NbAlC in P4/nmm, tetragonal by HSE06 (remark: doubtful: it includes the strain energy of another functional's geometry) => formation energy -0.30 eV per atom
Ti5FeN6 in C2/m, neutral N vacancy (site 2 of 2), 36-atom cell by PBEsol (remark: not the ground state) => D(E) averaged from about 0.4 eV below to about 0.4 eV above EF 0.451 states/eV per atom, spin polarisation near the Fermi level -4.82 %, net magnetic moment of the simulation cell (spin only) 10.28 μ_B, maximum site-projected spin moment 2.962 μ_B
TiPtGa in P6_3/mmc, hexagonal, (11-20)-oriented surface, slab thickness = 8.7 Å by HSE06 (remark: doubtful: it includes the strain energy of another functional's geometry) => surface energy 1.97 J/m2
WSi in P4/nmm, tetragonal, (1 0 1)-oriented surface, slab thickness = 11.0 Å by MS2 => computed energy gap 0.00 eV
Hf2Nb3TiC6 in C2/m, monoclinic, (1 0 0)-oriented surface, slab thickness = 14.3 Å by vdW-DF-C09 (remark: doubtful: it includes the strain energy of another functional's geometry) => surface energy 3.96 J/m2
BaAgAsTe3 in P2_1/m, monoclinic, K(Ba), 1 of 4 replaced by PBEsol => computed largest energy gap near the Fermi level 0.253 eV, computed E_gap (HOMO-LUMO) 0.000 eV
Pd6NiAl2 in Fmmm, orthorhombic, (0 1 0)-oriented surface, slab thickness = 10.3 Å by SOGGA (remark: doubtful: it includes the strain energy of another functional's geometry) => surface energy 1.79 J/m2
Ga4Al4Te3Se5 in P3m1, trigonal, P(Te) (site 1 of 3), 1 of 9 replaced by rVV10 (remark: doubtful: the moment doesn't fit the electron count, so bands are partly filled on this k-mesh) => computed largest energy gap near the Fermi level 0.206 eV, computed E_gap (HOMO-LUMO) 0.000 eV